DFT results

- surface reaction AlHF₂_ads → AlHF_ads + F_ads on single-crystal Ir(111): optB88-vdW//rev-vdW-DF2 (remark: the same calculation in rev-vdW-DF2 missed its lab check; the barrier may be too low, as DFT didn't follow the whole path; the barrier may be far too high, as the path may not begin at the reactant's lowest pose) transition-state energy relative to the gas-phase reactant -0.04 eV
- reaction Ru(EtCp)2* → Ru(cyclo[C(CHCH3)CHCHCHCH])(EtCp)* + H* on Ru(0001) precovered with 5.0 O per nm², 1.59 nm² cell: r2SCAN+rVV10//rev-vdW-DF2 (remark: the same calculation in rev-vdW-DF2 missed its lab check on clean surfaces' barriers; the barrier may be too high, as the path starts above the reactants' lowest state; any barrier to entering the layer is left out) transition-state energy relative to the gas-phase reactant -1.11 eV
- Si₃H₈* dissociation to SiH₃SiH₂SiH₂* and H* on Mo/Si-terminated t-MoSi₂(110): r2SCAN+rVV10//rev-vdW-DF2 (remark: the same calculation in rev-vdW-DF2 missed its lab check; it probably has a faster way to split) transition-state energy relative to the gas-phase reactant -2.39 eV
- Al(C₂H₅)₃(ads) → Al(C₂H₅)₂(ads) + C₂H₅(ads) on θ-CuAl₂(001) (Al-terminated, Cu precoverage 21.9 nm⁻²), 1.46 nm² cell: rev-vdW-DF2 (remark: this method missed its lab check on clean surfaces' barriers; the layer has a lower arrangement that the search missed; the surface itself rearranges; counts from the reactant's rearranged layer; the layer is metastable) transition-state energy relative to the gas-phase reactant -1.53 eV, transition-state energy relative to that on the clean surface, both referenced to the gas phase -0.46 eV
- SiCl₃OC(CH₃)(CHC(CH₃)(O))(a) fragmentation to acac(a) + SiCl₃(a) on (111)-oriented CoSi₂ with a terminating layer of Si, acac: acetylacetonate: r2SCAN+rVV10//rev-vdW-DF2 (remark: the same calculation in rev-vdW-DF2 missed its lab check; DFT didn't follow the whole path) transition-state energy relative to the gas-phase reactant 0.07 eV
- reaction Rh(acac)(cod)* → Rh(CH3C(O)CHC(CH2)O)(cod)* + H* on Rh(111) precovered with 0.6 acac per nm², 1.57 nm² cell, acac: acetylacetonate, cod: 1,5-cyclooctadiene: RPBE//rev-vdW-DF2 (remark: any barrier to entering the layer is left out) transition-state energy relative to the gas-phase reactant 1.24 eV
- *SiBr₃I → *SiBr₃ + *I on C54-TiSi₂(111) (Si-terminated): RPBE//rev-vdW-DF2 transition-state energy relative to the gas-phase reactant 0.64 eV
- elementary step Mo(N(CH₃)₂)4* → Mo(CH₃NCH₂)(N(CH₃)₂)3* + H* on the Si-covered Mo(110) surface (11.4 Si atoms nm⁻²), 1.75 nm² cell: optB88-vdW//rev-vdW-DF2 (remark: the same calculation in rev-vdW-DF2 missed its lab check on clean surfaces' barriers) transition-state energy relative to the gas-phase reactant -1.09 eV
- reaction NiCp2* → Ni(Cp)* + (Cp)* on Ni/Si-terminated NiSi(111) precovered with 1.9 (Cp) per nm², 1.54 nm² cell: r2SCAN+rVV10//rev-vdW-DF2 (remark: the same calculation in rev-vdW-DF2 missed its lab check on clean surfaces' barriers; any barrier to entering the layer is left out; DFT didn't follow the whole path) transition-state energy relative to the gas-phase reactant -0.20 eV
- the reaction AlI* → Al* + I* on Al-terminated Al3Ta(110): r2SCAN+rVV10//rev-vdW-DF2 (remark: the same calculation in rev-vdW-DF2 missed its lab check; the saddle has no imaginary mode on a rigid slab) transition-state energy relative to the gas-phase reactant -1.92 eV
- SiH₂N(C(CH₃)(NCH₃))(CH₃)* + H* formation from SiH₃N(C(CH₃)(NCH₃))(CH₃)* on a (111)-oriented Cu surface: RPBE//rev-vdW-DF2 (remark: it probably has a faster way to split) transition-state energy relative to the gas-phase reactant 0.84 eV
- the reaction SiCl3OC(CH3)(CHC(CH3)(O))* → acac* + SiCl3* on Si-terminated IrSi(011) (axes b < a < c), acac: acetylacetonate: optB88-vdW//rev-vdW-DF2 (remark: the same calculation in rev-vdW-DF2 missed its lab check) transition-state energy relative to the gas-phase reactant -0.51 eV